{"formula": "monoclinic copper niobium oxide CuNbO3", "sg": "C2/m", "case": "Cl substitutional on O, 4i position, fractional coordinates 0.32, 0, 0.98", "xc": "r²SCAN with HSE06 band edges", "remark": "further charges may be stable", "no-phonon line energy for hole trapping by the defect in charge state 0 [eV]": 1.75, "Franck–Condon relaxation energy on hole trapping by the 0 charge state [eV]": 0.38, "average vibrational quantum for hole capture by a center of charge 0 [meV]": 75, "lower-bound estimate of the Huang–Rhys parameter S for hole trapping in charge state 0": 5.0, "classical hole capture barrier (q = 0) [eV]": 1.25, "emission peak energy for radiative hole capture in charge state 0 [eV]": 1.37}
{"formula": "tetragonal magnesium mercury cadmium telluride MgHg2CdTe4", "sg": "I-42m", "case": "Te vacancy", "xc": "r²SCAN+rVV10 with HSE06 band edges", "E_ZPL (electron capture, initial charge -1) [eV]": 0.56, "relaxation energy for electron capture in charge state -1 [eV]": 0.99, "avg. phonon energy (e⁻ capture at q = -1) [meV]": 6, "lower-bound estimate of the Huang–Rhys parameter S for electron trapping in charge state -1": 167.7, "classical barrier height E_b for radiationless electron capture at defect charge -1 [eV]": 0.05}
{"formula": "CaGe2O5", "sg": "Pbam", "case": "Li on Ca's site", "xc": "r²SCAN with HSE06 band edges", "remark": "further charges may be stable", "E_ZPL (electron capture, initial charge 0) [eV]": 3.23, "relaxation energy for electron capture in charge state 0 [eV]": 1.24, "avg. phonon energy (e⁻ capture at q = 0) [meV]": 61, "lower-bound estimate of the Huang–Rhys parameter S for electron trapping in charge state 0": 20.2, "classical barrier height E_b for radiationless electron capture at defect charge 0 [eV]": 0.80, "peak emission energy E_em for electron capture at charge 0 (if radiative) [eV]": 1.99}
{"formula": "B-tantala", "sg": "C2/c", "case": "Sc substitutional on Ta", "xc": "r²SCAN with HSE06 band edges", "remark": "further charges may be stable", "E_ZPL (electron capture, initial charge -1) [eV]": 3.54, "relaxation energy for electron capture in charge state -1 [eV]": 1.44, "avg. phonon energy (e⁻ capture at q = -1) [meV]": 53, "lower-bound estimate of the Huang–Rhys parameter S for electron trapping in charge state -1": 27.4, "classical barrier height E_b for radiationless electron capture at defect charge -1 [eV]": 0.77, "peak emission energy E_em for electron capture at charge -1 (if radiative) [eV]": 2.10}
{"formula": "alpha-aluminium phosphate", "case": "interstitial H atom", "xc": "r²SCAN with HSE06 band edges", "no-phonon line energy for hole trapping by the defect in charge state -1 [eV]": 4.51, "Franck–Condon relaxation energy on hole trapping by the -1 charge state [eV]": 2.29, "average vibrational quantum for hole capture by a center of charge -1 [meV]": 75, "lower-bound estimate of the Huang–Rhys parameter S for hole trapping in charge state -1": 30.7, "classical hole capture barrier (q = -1) [eV]": 0.54, "emission peak energy for radiative hole capture in charge state -1 [eV]": 2.23}
{"formula": "tetragonal potassium hydrogen difluoride", "case": "F interstitial", "xc": "r²SCAN with HSE06 band edges", "E_ZPL (electron capture, initial charge 0) [eV]": 5.94, "relaxation energy for electron capture in charge state 0 [eV]": 2.40, "avg. phonon energy (e⁻ capture at q = 0) [meV]": 97, "classical barrier height E_b for radiationless electron capture at defect charge 0 [eV]": 1.31, "peak emission energy E_em for electron capture at charge 0 (if radiative) [eV]": 3.54, "300 K emission peak width (FWHM) for capture of a CBM electron by the 0 charge state [eV]": 1.16}
{"formula": "orthorhombic-I HfO2", "sg": "Pbca", "case": "Ta on Hf's site", "xc": "r²SCAN with HSE06 band edges", "no-phonon line energy for hole trapping by the defect in charge state 0 [eV]": 4.66, "Franck–Condon relaxation energy on hole trapping by the 0 charge state [eV]": 0.83, "average vibrational quantum for hole capture by a center of charge 0 [meV]": 77, "lower-bound estimate of the Huang–Rhys parameter S for hole trapping in charge state 0": 10.7, "classical hole capture barrier (q = 0) [eV]": 4.44, "emission peak energy for radiative hole capture in charge state 0 [eV]": 3.83}
{"formula": "KCu4AsS4", "sg": "P21", "case": "Cu on K's site", "xc": "r²SCAN with HSE06 band edges", "remark": "further charges may be stable", "no-phonon line energy for hole trapping by the defect in charge state -2 [eV]": 1.61, "Franck–Condon relaxation energy on hole trapping by the -2 charge state [eV]": 0.32, "average vibrational quantum for hole capture by a center of charge -2 [meV]": 14, "lower-bound estimate of the Huang–Rhys parameter S for hole trapping in charge state -2": 23.0, "classical hole capture barrier (q = -2) [eV]": 1.32, "emission peak energy for radiative hole capture in charge state -2 [eV]": 1.29}
{"formula": "monoclinic C7H6Cl2N4", "sg": "P2_1/c", "case": "O substitutional on Cl, 4e Wyckoff site, (x, y, z) = (0.39, 0.1, 0.78)", "xc": "r²SCAN+rVV10 with HSE06 band edges", "no-phonon line energy for hole trapping by the defect in charge state -1 [eV]": 1.96, "Franck–Condon relaxation energy on hole trapping by the -1 charge state [eV]": 0.29, "average vibrational quantum for hole capture by a center of charge -1 [meV]": 115, "classical hole capture barrier (q = -1) [eV]": 2.44, "emission peak energy for radiative hole capture in charge state -1 [eV]": 1.67, "emission FWHM at room temperature for hole capture in charge state -1 [eV]": 0.43}
{"formula": "X2-lutetium oxyorthosilicate", "case": "Zr substitutional on Lu, 8f site, fractional coordinates 0.14, 0.12, 0.84", "xc": "r²SCAN with HSE06 band edges", "no-phonon line energy for hole trapping by the defect in charge state 0 [eV]": 5.29, "Franck–Condon relaxation energy on hole trapping by the 0 charge state [eV]": 1.24, "average vibrational quantum for hole capture by a center of charge 0 [meV]": 68, "lower-bound estimate of the Huang–Rhys parameter S for hole trapping in charge state 0": 18.2, "classical hole capture barrier (q = 0) [eV]": 3.30, "emission peak energy for radiative hole capture in charge state 0 [eV]": 4.05}
{"formula": "3R β-copper thiocyanate", "case": "P substitutional on S", "xc": "r²SCAN with HSE06 band edges", "E_ZPL (electron capture, initial charge 0) [eV]": 2.27, "relaxation energy for electron capture in charge state 0 [eV]": 0.10, "peak emission energy E_em for electron capture at charge 0 (if radiative) [eV]": 2.17, "300 K emission peak width (FWHM) for capture of a CBM electron by the 0 charge state [eV]": 0.17}
{"formula": "cubic ordered Mg0.75Zn0.25Te", "sg": "P-43m", "case": "Te interstitial", "xc": "r²SCAN+rVV10 with HSE06 band edges", "no-phonon line energy for hole trapping by the defect in charge state -2 [eV]": 1.92, "Franck–Condon relaxation energy on hole trapping by the -2 charge state [eV]": 0.53, "emission peak energy for radiative hole capture in charge state -2 [eV]": 1.38, "emission FWHM at room temperature for hole capture in charge state -2 [eV]": 0.40}
{"formula": "Zn7P10", "sg": "Fdd2", "case": "P vacancy, site 16b at 0.04 0.44 0.86", "xc": "r²SCAN with HSE06 band edges", "remark": "further charges may be stable", "E_ZPL (electron capture, initial charge +1) [eV]": 1.06, "relaxation energy for electron capture in charge state +1 [eV]": 0.71, "avg. phonon energy (e⁻ capture at q = +1) [meV]": 18, "lower-bound estimate of the Huang–Rhys parameter S for electron trapping in charge state +1": 39.7, "classical barrier height E_b for radiationless electron capture at defect charge +1 [eV]": 0.04}
{"formula": "chalcopyrite copper aluminum sulfide", "case": "Al on the S site", "xc": "r²SCAN with HSE06 band edges", "E_ZPL (electron capture, initial charge +1) [eV]": 1.67, "relaxation energy for electron capture in charge state +1 [eV]": 0.23, "avg. phonon energy (e⁻ capture at q = +1) [meV]": 34, "lower-bound estimate of the Huang–Rhys parameter S for electron trapping in charge state +1": 6.7, "classical barrier height E_b for radiationless electron capture at defect charge +1 [eV]": 2.26, "peak emission energy E_em for electron capture at charge +1 (if radiative) [eV]": 1.44}
{"formula": "cubic zinc peroxide (ZnO2)", "sg": "Pa-3", "case": "F substitutional on O", "xc": "r²SCAN with HSE06 band edges", "remark": "further charges may be stable", "E_ZPL (electron capture, initial charge 0) [eV]": 3.26, "relaxation energy for electron capture in charge state 0 [eV]": 0.98, "avg. phonon energy (e⁻ capture at q = 0) [meV]": 47, "lower-bound estimate of the Huang–Rhys parameter S for electron trapping in charge state 0": 21.1, "classical barrier height E_b for radiationless electron capture at defect charge 0 [eV]": 1.32, "peak emission energy E_em for electron capture at charge 0 (if radiative) [eV]": 2.28}
{"formula": "tetragonal F2Sr2Te", "sg": "I4/mmm", "case": "Sr vacancy", "xc": "r²SCAN with HSE06 band edges", "remark": "further charges may be stable", "E_ZPL (electron capture, initial charge -1) [eV]": 2.30}
{"formula": "orthorhombic strontium thorium bromide SrThBr6", "sg": "Pmma", "case": "Se substitutional on Br, 4i position, fractional coordinates 0.07, 0, 0.86", "xc": "r²SCAN+rVV10 with HSE06 band edges", "E_ZPL (electron capture, initial charge 0) [eV]": 2.29, "relaxation energy for electron capture in charge state 0 [eV]": 0.78, "avg. phonon energy (e⁻ capture at q = 0) [meV]": 17, "lower-bound estimate of the Huang–Rhys parameter S for electron trapping in charge state 0": 46.8, "classical barrier height E_b for radiationless electron capture at defect charge 0 [eV]": 0.73, "peak emission energy E_em for electron capture at charge 0 (if radiative) [eV]": 1.51}
{"formula": "orthorhombic aluminum tin oxide Al4SnO7", "sg": "Pmn2_1", "case": "Al on the Sn site", "xc": "r²SCAN with HSE06 band edges", "no-phonon line energy for hole trapping by the defect in charge state -1 [eV]": 4.39, "Franck–Condon relaxation energy on hole trapping by the -1 charge state [eV]": 1.11, "average vibrational quantum for hole capture by a center of charge -1 [meV]": 62, "lower-bound estimate of the Huang–Rhys parameter S for hole trapping in charge state -1": 18.0, "classical hole capture barrier (q = -1) [eV]": 2.42, "emission peak energy for radiative hole capture in charge state -1 [eV]": 3.28}
{"formula": "orthorhombic magnesium molybdenum nitride Mg3MoN4", "sg": "Pmn2_1", "case": "N vacancy, site 4b, x/a = 0.23, y/b = 0.68, z/c = 0.6", "xc": "r²SCAN with HSE06 band edges", "remark": "further charges may be stable", "no-phonon line energy for hole trapping by the defect in charge state 0 [eV]": 3.08, "Franck–Condon relaxation energy on hole trapping by the 0 charge state [eV]": 0.59, "average vibrational quantum for hole capture by a center of charge 0 [meV]": 82, "lower-bound estimate of the Huang–Rhys parameter S for hole trapping in charge state 0": 7.2, "classical hole capture barrier (q = 0) [eV]": 2.62, "emission peak energy for radiative hole capture in charge state 0 [eV]": 2.49}
{"formula": "BaTa2O6", "sg": "P-31m", "case": "F on O's site", "xc": "r²SCAN with HSE06 band edges", "no-phonon line energy for hole trapping by the defect in charge state 0 [eV]": 4.71, "Franck–Condon relaxation energy on hole trapping by the 0 charge state [eV]": 1.57, "average vibrational quantum for hole capture by a center of charge 0 [meV]": 56, "classical hole capture barrier (q = 0) [eV]": 1.57, "emission peak energy for radiative hole capture in charge state 0 [eV]": 3.14, "emission FWHM at room temperature for hole capture in charge state 0 [eV]": 0.78}
{"formula": "cubic barium titanium tin oxide Ba2TiSnO6", "sg": "Fm-3m", "case": "K substitutional on Ba", "xc": "r²SCAN with HSE06 band edges", "remark": "further charges may be stable", "E_ZPL (electron capture, initial charge 0) [eV]": 4.02, "relaxation energy for electron capture in charge state 0 [eV]": 0.78, "avg. phonon energy (e⁻ capture at q = 0) [meV]": 56, "lower-bound estimate of the Huang–Rhys parameter S for electron trapping in charge state 0": 13.9, "classical barrier height E_b for radiationless electron capture at defect charge 0 [eV]": 3.35, "peak emission energy E_em for electron capture at charge 0 (if radiative) [eV]": 3.24}
{"formula": "Ca2SnO4", "sg": "Pbam", "case": "Ni on Sn's site", "xc": "r²SCAN with HSE06 band edges", "remark": "further charges may be stable", "no-phonon line energy for hole trapping by the defect in charge state -1 [eV]": 2.26, "Franck–Condon relaxation energy on hole trapping by the -1 charge state [eV]": 0.94, "average vibrational quantum for hole capture by a center of charge -1 [meV]": 50, "lower-bound estimate of the Huang–Rhys parameter S for hole trapping in charge state -1": 19.0, "classical hole capture barrier (q = -1) [eV]": 0.46, "emission peak energy for radiative hole capture in charge state -1 [eV]": 1.32}
{"formula": "γ-Si3N4", "sg": "Fd-3m", "case": "Si on N's site", "xc": "r²SCAN with HSE06 band edges", "no-phonon line energy for hole trapping by the defect in charge state -1 [eV]": 3.66, "Franck–Condon relaxation energy on hole trapping by the -1 charge state [eV]": 0.71, "average vibrational quantum for hole capture by a center of charge -1 [meV]": 90, "lower-bound estimate of the Huang–Rhys parameter S for hole trapping in charge state -1": 7.9, "classical hole capture barrier (q = -1) [eV]": 3.07, "emission peak energy for radiative hole capture in charge state -1 [eV]": 2.95}
{"formula": "wolframite InTaO4", "sg": "P2/c", "case": "Mg on In's site", "xc": "r²SCAN with HSE06 band edges", "remark": "further charges may be stable", "E_ZPL (electron capture, initial charge 0) [eV]": 4.26, "relaxation energy for electron capture in charge state 0 [eV]": 1.34, "avg. phonon energy (e⁻ capture at q = 0) [meV]": 54, "lower-bound estimate of the Huang–Rhys parameter S for electron trapping in charge state 0": 25.0, "classical barrier height E_b for radiationless electron capture at defect charge 0 [eV]": 1.59, "peak emission energy E_em for electron capture at charge 0 (if radiative) [eV]": 2.92}
{"formula": "ε-bismuth(III) oxide", "case": "C substitutional on O, 8e Wyckoff site, (x, y, z) = (0.13, 0.06, 0.83)", "xc": "r²SCAN with HSE06 band edges", "remark": "further charges may be stable", "no-phonon line energy for hole trapping by the defect in charge state -2 [eV]": 2.17, "Franck–Condon relaxation energy on hole trapping by the -2 charge state [eV]": 0.66, "average vibrational quantum for hole capture by a center of charge -2 [meV]": 38, "lower-bound estimate of the Huang–Rhys parameter S for hole trapping in charge state -2": 17.6, "classical hole capture barrier (q = -2) [eV]": 0.86, "emission peak energy for radiative hole capture in charge state -2 [eV]": 1.51}
{"formula": "orthorhombic palladium tetrafluoride (PdF4)", "sg": "Fdd2", "case": "O substitutional on F, site 16b, x/a = 0.11, y/b = 0.09, z/c = 0.26", "xc": "r²SCAN with HSE06 band edges", "no-phonon line energy for hole trapping by the defect in charge state -1 [eV]": 2.59, "Franck–Condon relaxation energy on hole trapping by the -1 charge state [eV]": 0.15, "average vibrational quantum for hole capture by a center of charge -1 [meV]": 58, "lower-bound estimate of the Huang–Rhys parameter S for hole trapping in charge state -1": 2.6, "classical hole capture barrier (q = -1) [eV]": 9.87, "emission peak energy for radiative hole capture in charge state -1 [eV]": 2.44}
{"formula": "GaVO4", "sg": "Cmcm", "case": "N on O's site, site 8g at 0.23 0.98 0.25", "xc": "r²SCAN with HSE06 band edges", "remark": "further charges may be stable", "E_ZPL (electron capture, initial charge 0) [eV]": 2.47, "relaxation energy for electron capture in charge state 0 [eV]": 0.82, "avg. phonon energy (e⁻ capture at q = 0) [meV]": 74, "lower-bound estimate of the Huang–Rhys parameter S for electron trapping in charge state 0": 11.2, "classical barrier height E_b for radiationless electron capture at defect charge 0 [eV]": 0.83, "peak emission energy E_em for electron capture at charge 0 (if radiative) [eV]": 1.65}
{"formula": "AlTaO4", "sg": "C2/m", "case": "Si on Al's site", "xc": "r²SCAN with HSE06 band edges", "remark": "further charges may be stable", "no-phonon line energy for hole trapping by the defect in charge state 0 [eV]": 4.97, "Franck–Condon relaxation energy on hole trapping by the 0 charge state [eV]": 0.91, "average vibrational quantum for hole capture by a center of charge 0 [meV]": 90, "lower-bound estimate of the Huang–Rhys parameter S for hole trapping in charge state 0": 10.2, "classical hole capture barrier (q = 0) [eV]": 4.52, "emission peak energy for radiative hole capture in charge state 0 [eV]": 4.06}
{"formula": "LaAs2", "sg": "Cc", "case": "O on As's site, site 4a at 0.2 0.38 0.1", "xc": "r²SCAN with HSE06 band edges", "E_ZPL (electron capture, initial charge 0) [eV]": 0.68, "relaxation energy for electron capture in charge state 0 [eV]": 0.45, "avg. phonon energy (e⁻ capture at q = 0) [meV]": 13, "lower-bound estimate of the Huang–Rhys parameter S for electron trapping in charge state 0": 34.8, "classical barrier height E_b for radiationless electron capture at defect charge 0 [eV]": 0.03}
{"formula": "marcasite-type FeP2", "sg": "Pnnm", "case": "P vacancy", "xc": "r²SCAN with HSE06 band edges", "no-phonon line energy for hole trapping by the defect in charge state 0 [eV]": 0.88, "Franck–Condon relaxation energy on hole trapping by the 0 charge state [eV]": 0.24, "average vibrational quantum for hole capture by a center of charge 0 [meV]": 25, "lower-bound estimate of the Huang–Rhys parameter S for hole trapping in charge state 0": 9.5, "classical hole capture barrier (q = 0) [eV]": 0.44, "emission peak energy for radiative hole capture in charge state 0 [eV]": 0.64}
{"formula": "orthorhombic LiN3Si2", "sg": "Cmc2_1", "case": "O substitutional on N, site 4a: 0 0.23 0.57", "xc": "r²SCAN with HSE06 band edges", "no-phonon line energy for hole trapping by the defect in charge state -1 [eV]": 4.40, "Franck–Condon relaxation energy on hole trapping by the -1 charge state [eV]": 1.73, "average vibrational quantum for hole capture by a center of charge -1 [meV]": 76, "lower-bound estimate of the Huang–Rhys parameter S for hole trapping in charge state -1": 22.6, "classical hole capture barrier (q = -1) [eV]": 1.04, "emission peak energy for radiative hole capture in charge state -1 [eV]": 2.68}
{"formula": "heidornite (B5Ca3ClH2Na2O18S2)", "case": "Cl on the O site, 8f site, fractional coordinates 0.22, 0.03, 0.39", "xc": "r²SCAN with HSE06 band edges", "no-phonon line energy for hole trapping by the defect in charge state -1 [eV]": 4.46, "Franck–Condon relaxation energy on hole trapping by the -1 charge state [eV]": 2.21, "average vibrational quantum for hole capture by a center of charge -1 [meV]": 49, "classical hole capture barrier (q = -1) [eV]": 0.57, "emission peak energy for radiative hole capture in charge state -1 [eV]": 2.24, "emission FWHM at room temperature for hole capture in charge state -1 [eV]": 0.90}